Simulation summary

HSE06 gives monoclinic NiWO₄ (No. 13) (+0.75% equibiaxial strain in (010)) (remark: not the ground state) a longest distance from Ni to its first shell of neighbours of 2.093 Å and a strain normal to the (010) plane of -0.671 %.
r²SCAN gives orthorhombic La₂Ir₂Ni (No. 71) a longest distance from Ni to its first shell of neighbours of 2.541 Å.
r²SCAN gives monoclinic NiCuAg₃ (No. 8) (under 4 GPa) a longest distance from Ni to its first shell of neighbours of 2.786 Å and a change in volume of -2.852 %.
r²SCAN gives orthorhombic Sc₃NiCu₂ (No. 65) (under 6 GPa) a longest distance from Ni to its first shell of neighbours of 2.731 Å and a change in volume of -5.146 %.
r²SCAN gives Pt2Mo-type VNi₂ (+1.6% equibiaxial strain in (010)) a longest distance from Ni to its first shell of neighbours of 2.559 Å and a strain normal to the (010) plane of -2.192 %.
r²SCAN gives orthorhombic TiNi₂ (No. 63) a longest distance from Ni to its first shell of neighbours of 2.748 Å.
r²SCAN gives Mg2NiN2 (C2/m) (-1.5% biaxial strain in the (001) plane) a longest distance from Ni to its first shell of neighbours of 1.884 Å and a strain normal to the (001) plane of 1.089 %.
r²SCAN gives monoclinic Nb₆Pt₃CuNi₂ (No. 12) (under 5 GPa) a longest distance from Ni to its first shell of neighbours of 2.787 Å and a change in volume of -2.154 %.
r²SCAN predicts that orthorhombic NiGe (ε_[001] = -2%, uniaxial) has a longest distance from Ni to its first shell of neighbours of 2.785 Å and a mean transverse strain of 0.627 %.
r²SCAN predicts that V5Ni (Cmmm) (at 1.5 GPa) has a longest distance from Ni to its first shell of neighbours of 2.990 Å and a change in volume of -0.728 %.
r²SCAN predicts that NbNi2 (Immm) (+2.4% biaxial strain in the (001) plane) has a longest distance from Ni to its first shell of neighbours of 2.872 Å and a strain normal to the (001) plane of -1.814 %.